First-principles data

When the (010) surface of VHf2NbC4 (space group C2/m) (6.3 Å film) is calculated with DFT (PBEsol), the avg. NN distance r_NN is 2.042 Å, the film thickness t from the outermost nuclear positions is 4.663 Å and the minimum interatomic distance is 1.922 Å.
We ran DFT (PBEsol) on a (10-10) film of Ta2NbP3 (about 10 Å thick ({11-20} on the underlying hexagonal axes), with Mo for the outermost Ta) and found that its avg. NN distance r_NN is 2.453 Å, its out-of-plane distance between the outermost atoms is 8.213 Å and its nearest-neighbor distance between a substituted site and the rest of the film is 2.373 Å.
When the (11-20) facet of BaLa2Co (space group No. 166) (4.0 Å thick layer) is calculated with r2SCAN meta-GGA, the avg. NN distance r_NN is 2.908 Å, the film thickness t from the outermost nuclear positions is 2.815 Å and the minimum interatomic distance is 2.480 Å.
When the (100) facet of Pu2Ni2In (space group No. 127) (14.2 Å thick layer) is calculated with DFT (PBEsol) (remark: not the ground state), the avg. NN distance r_NN is 2.617 Å, the film thickness t from the outermost nuclear positions is 12.90 Å and the minimum interatomic distance is 2.422 Å.
We ran r2SCAN meta-GGA on the (10-10) facet of Y6AlTe2 (space group No. 189) (7.1 Å thick layer) and found that its avg. NN distance r_NN is 3.071 Å, its film thickness t from the outermost nuclear positions is 5.166 Å and its minimum interatomic distance is 2.973 Å.
We ran r2SCAN meta-GGA on the (110) surface of Sc2IrAl (space group P4/mmm) (11.6 Å film) and found that its avg. NN distance r_NN is 2.778 Å, its film thickness t from the outermost nuclear positions is 9.519 Å and its minimum interatomic distance is 2.635 Å.
When ordered Si0.5Ge0.5O2 (space group No. 82) is calculated with HSE06 hybrid DFT (remark: doubtful: two programs disagree under PBEsol), the avg. NN distance r_NN is 1.636 Å and the avg. distance from Ge to its 4 NNs is 1.728 Å.
We ran HSE06 hybrid DFT on the (010) facet of KNaPdS2 (space group No. 36) (5.5 Å thick layer) and found that its avg. NN distance r_NN is 2.610 Å, its film thickness t from the outermost nuclear positions is 5.244 Å and its minimum interatomic distance is 2.362 Å.
When the (11-20) surface of CsNa5Bi2 (space group P3m1) (10.9 Å film) is calculated with DFT (PBEsol), the avg. NN distance r_NN is 3.201 Å, the film thickness t from the outermost nuclear positions is 8.969 Å and the minimum interatomic distance is 3.012 Å.
When the (010) facet of TaRhP (space group No. 62) (5.6 Å thick layer) is calculated with r2SCAN meta-GGA, the avg. NN distance r_NN is 2.397 Å, the film thickness t from the outermost nuclear positions is 3.977 Å and the minimum interatomic distance is 2.269 Å.
When the (010) facet of Sc2RuGeSi (space group No. 12) (4.0 Å thick layer) is calculated with r2SCAN meta-GGA, the avg. NN distance r_NN is 2.482 Å, the film thickness t from the outermost nuclear positions is 2.657 Å and the minimum interatomic distance is 2.325 Å.
When SrWO3 (space group No. 74) is calculated with DFT (PBEsol) (remark: doubtful), the avg. NN distance r_NN is 2.134 Å.
We ran DFT (PBEsol) on a (10-10)-oriented film of Hf2Co3Ge (film thickness ~9 Å, plane indexed on the ordered lattice, Cu replacing the outermost Co atoms) and found that its avg. NN distance r_NN is 2.479 Å, its out-of-plane distance between the outermost atoms is 7.491 Å and its nearest-neighbor distance between a substituted site and the rest of the film is 2.505 Å.
When the (11-20) surface of In3GaN4 (space group R-3m) (4.8 Å film) is calculated with r2SCAN meta-GGA, the avg. NN distance r_NN is 2.198 Å, the film thickness t from the outermost nuclear positions is 3.313 Å and the minimum interatomic distance is 2.058 Å.
We ran r2SCAN meta-GGA on the (110) facet of HfTi2AlN (space group No. 63) (11.9 Å thick layer) and found that its avg. NN distance r_NN is 2.210 Å, its film thickness t from the outermost nuclear positions is 10.70 Å and its minimum interatomic distance is 1.921 Å.
When the (100) facet of NaLaTiO4 (space group No. 129) (5.6 Å thick layer) is calculated with HSE06 hybrid DFT, the avg. NN distance r_NN is 2.014 Å, the film thickness t from the outermost nuclear positions is 4.234 Å and the minimum interatomic distance is 1.695 Å.
We ran r2SCAN meta-GGA on the (101) facet of CaLa2Cu2O6 (space group No. 139) (3.7 Å thick layer) and found that its avg. NN distance r_NN is 2.088 Å, its film thickness t from the outermost nuclear positions is 3.950 Å and its minimum interatomic distance is 1.904 Å.
We ran r2SCAN meta-GGA on the (0001) surface of alpha-Ga2O3 (space group R-3c) (4.5 Å film) and found that its avg. NN distance r_NN is 1.825 Å, its film thickness t from the outermost nuclear positions is 2.833 Å and its minimum interatomic distance is 1.788 Å.
When the (101) facet of ThCr2Si2-type SrRh2As2 (7.6 Å thick layer) is calculated with r2SCAN meta-GGA, the avg. NN distance r_NN is 2.544 Å, the film thickness t from the outermost nuclear positions is 6.647 Å and the minimum interatomic distance is 2.341 Å.
We ran HSE06 hybrid DFT on the (11-20) surface of BeZn4S3Te2 (space group R3m) (7.9 Å film) and found that its avg. NN distance r_NN is 2.322 Å, its film thickness t from the outermost nuclear positions is 7.216 Å and its minimum interatomic distance is 2.056 Å.
When the (110) surface of Ir8In (space group I4/mmm) (11.6 Å film) is calculated with r2SCAN meta-GGA, the avg. NN distance r_NN is 2.655 Å, the film thickness t from the outermost nuclear positions is 9.621 Å and the minimum interatomic distance is 2.605 Å.
When an isolated sheet of NbSn3S8 (space group No. 10) (1L nanosheet) is calculated with r²SCAN+D3(BJ), the avg. NN distance r_NN is 2.522 Å, the out-of-plane distance between the outermost atoms is 3.032 Å, the a is 3.580 Å and the b is 12.82 Å.
We ran DFT (PBEsol) on the (10-11) facet of mercury (space group No. 194) (10.0 Å thick layer) and found that its avg. NN distance r_NN is 3.078 Å, its film thickness t from the outermost nuclear positions is 9.230 Å and its minimum interatomic distance is 2.949 Å.
We ran r2SCAN meta-GGA on the (001) facet of Nb4CrN5 (space group No. 87) (6.5 Å thick layer) and found that its avg. NN distance r_NN is 2.114 Å, its film thickness t from the outermost nuclear positions is 4.540 Å and its minimum interatomic distance is 2.015 Å.